Calculated properties

## Cu(100) [Fm-3m]/MoTe2(0001) [P63/mmc]
r²SCAN+rVV10 results
smallest cross-interface atomic separation: 2.61 Å
interfacial dipole shift: 0.322 eV

## LaCuO3(10-14) [R-3c]/Sr2GeSe4(100) [Ama2], lattice match 2
r²SCAN+rVV10 results
smallest cross-interface atomic separation: 1.81 Å
interfacial dipole shift: 1.80 eV